First-principles data

Calculations on a sheet of As2S3 (+2% uniaxial strain in its plane, at right angles to a shortest lattice vector, other dimensions held) with GGA-PBEsol yield a lowest optical phonon at the zone centre (negative if imaginary) of 36.42 cm⁻¹.
With PET-MAD-S 1.6 (machine-learned potential), we obtain for Al₄Sr [I4/mmm, No. 139] (under uniaxial strain of +3% in the [001] direction, other dimensions fixed) a lowest optical phonon at the zone centre (negative if imaginary) of 97.52 cm⁻¹.
Calculations on SnGeO4 [P21/c] (+1.6% biaxial strain in the (001) plane, other dimensions held) with GGA-PBEsol yield a lowest optical phonon at the zone centre (negative if imaginary) of 56.12 cm⁻¹.
Calculations on MgAg4Cd2Sn [R-3m] with MACE-MPA-0 (machine-learned potential) yield a lowest optical phonon at the zone centre (negative if imaginary) of 32.96 cm⁻¹.
Calculations on YIn₄As₃N₈ [P3m1, No. 156] with MACE-MPA-0 (machine-learned potential) yield a lowest optical phonon at the zone centre (negative if imaginary) of -165.0 cm⁻¹.
With PET-OMAD-S (machine-learned potential), we obtain for D022 zirconium trialuminide [I4/mmm, No. 139] a lowest optical phonon at the zone centre (negative if imaginary) of 126.4 cm⁻¹.
In experiments on unstrained TiO2 (anatase, I41/amd), the refractive index is 2.554 (at 589 nm). In experiments on unstrained TiO2 (rutile, P42/mnm), the electronic permittivity is 7 and the size of the birefringence is 0.287 (visible). Calculations on TiO2 [I41/amd] (on the lattice of HfO2) with GGA-PBEsol yield a lowest optical phonon at the zone centre (negative if imaginary) of -279.7 cm⁻¹, a mean electronic relative permittivity of 7.121, a long-wavelength refractive index (mean over directions) of 2.668 and a birefringence (extraordinary less ordinary index) of -0.026.
Calculations on SnZnO₂ [P4mm, No. 99] with PBE+D3(BJ) yield a lowest optical phonon at the zone centre (negative if imaginary) of 145.0 cm⁻¹.
With GGA-PBE, we obtain for HfGeO4 [P-4m2] a lowest optical phonon at the zone centre (negative if imaginary) of -47.07 cm⁻¹.
With DFT-LDA, we obtain for a two-dimensional crystal of ZnCd₂Cl₆ a lowest optical phonon at the zone centre (negative if imaginary) of 40.84 cm⁻¹.
With PBE+D3(BJ), we obtain for MgH4ZnO4 [P2/m] a lowest optical phonon at the zone centre (negative if imaginary) of 147.6 cm⁻¹, a mean electronic relative permittivity of 2.994 and a long-wavelength refractive index (mean over directions) of 1.730.
With PBE+D3(BJ), we obtain for NaCl-type caesium iodide ((001) biaxial strain, ε = -1.5%) a lowest optical phonon at the zone centre (negative if imaginary) of 62.09 cm⁻¹.